{"formula": "CaScS2", "sg": "P63/mmc", "xc": "PET-OMAD-S (machine-learned potential)", "heat of formation [eV atom⁻¹]": -2.05}